Simulation summary

Q: What does r2SCAN+rVV10 give for the etch step (*Si)GeH(OH)2 + HF(g) → *SiH + GeHF(OH)2(g) (HF breaking the last Ge-Si back bond) on Si(111) with one H on each top Si atom (cell area 1.15 nm²)?
A: The length of the newly formed Si-H bond in the product is 1.50 angstrom.